Q: What does DFT-HSE06 give for amorphous Ge19As13Se47.6S20.4 (remark: a learned potential made the glass)?
A: The computed band gap E_g excluding band-tail states is 2.49 eV.